Calculated properties

r2SCAN gives radium praseodymium tungsten oxide (RaPr2W2O10) (Ccce) a ρ_calc of 7.34 g/cm^3 and a decomposition energy (negative if stable) of 53 meV/atom.

r²SCAN+rVV10 predicts that sodium lanthanum oxide (Na5La3O7) (I-4m2) has a ρ_calc of 4.44 g/cm^3 and a cohesive energy Ec of 5.16 eV per atom.

r2SCAN gives the Eu-Rh-In compound EuRhIn2 (Cmcm) a ρ_calc of 8.79 g/cm^3, a decomposition energy (negative if stable) of -37 meV/atom, a cohesive energy Ec of 3.76 eV per atom and a DOS(EF) of 0.70 per eV per atom.

r²SCAN+rVV10 predicts that CoCO3 (cobaltous carbonate) (R-3c) has a ρ_calc of 4.32 g/cm^3, a decomposition energy (negative if stable) of -77 meV/atom and a cohesive energy Ec of 5.68 eV per atom. Experiment gives it a density of 4.2 g/cm³ (rhombohedral, 298 K).

r2SCAN gives Sr3SnRuO7 (I4mm) a ρ_calc of 6.03 g/cm^3, a decomposition energy (negative if stable) of 32 meV/atom, a cohesive energy Ec of 5.28 eV per atom and a DOS(EF) of 0.18 per eV per atom.

r2SCAN gives scandium iron antimonide (Sc5FeSb3) (P6_3/mcm) a ρ_calc of 5.61 g/cm^3, a cohesive energy Ec of 4.35 eV per atom and a DOS(EF) of 0.579 per eV per atom.

PBE predicts that the Hf-Ir-Sn compound Hf2Ir2Sn (P3m1) has a ρ_calc of 14.28 g/cm^3, a decomposition energy (negative if stable) of -17 meV/atom and a cohesive energy Ec of 6.94 eV per atom.

r2SCAN predicts that MgMn4CoNi4 (Amm2) has a ρ_calc of 7.19 g/cm^3, a decomposition energy (negative if stable) of 7 meV/atom, a cohesive energy Ec of 4.05 eV per atom and a DOS(EF) of 0.17 per eV per atom.

r2SCAN gives IrP3H6 (P-31m) a ρ_calc of 3.47 g/cm^3 and a cohesive energy Ec of 3.40 eV per atom.

r2SCAN gives K2PdF4 (potassium tetrafluoropalladate(II)) (P4/mmm) a ρ_calc of 3.40 g/cm^3, a decomposition energy (negative if stable) of -36 meV/atom and a cohesive energy Ec of 3.72 eV per atom.

r²SCAN+rVV10 predicts that cesium rubidium yttrium bromide (CsRb2YBr6) (C2/c) has a ρ_calc of 3.66 g/cm^3, a decomposition energy (negative if stable) of 21 meV/atom and a cohesive energy Ec of 3.67 eV per atom.

r²SCAN+U predicts that barium manganese oxide (Ba4Mn3O9) (P-6m2) has a ρ_calc of 5.87 g/cm^3 and a decomposition energy (negative if stable) of 58 meV/atom.

r2SCAN predicts that potassium barium bismuth antimonide (K3Ba3Bi2Sb) (P-62m) has a ρ_calc of 4.66 g/cm^3 and a cohesive energy Ec of 2.66 eV per atom.

r2SCAN predicts that the Fe-Co compound Fe2Co (P-3m1) has a ρ_calc of 8.27 g/cm^3, a decomposition energy (negative if stable) of 6 meV/atom, a cohesive energy Ec of 4.84 eV per atom and a DOS(EF) of 0.39 per eV per atom.

r²SCAN+D3 gives orthorhombic perovskite calcium hafnium sulfide a ρ_calc of 4.86 g/cm^3 and a decomposition energy (negative if stable) of 17 meV/atom.

r2SCAN predicts that lithium iron phosphide (LiFeP) (P4/nmm) (spin polarisation off) has a ρ_calc of 3.95 g/cm^3, a cohesive energy Ec of 3.75 eV per atom and a DOS(EF) of 0.45 per eV per atom.